Computed values

crystal	case	method	conduction band minimum below the vacuum level [eV]
ReVSe₄	sheet	DFT-LDA	4.4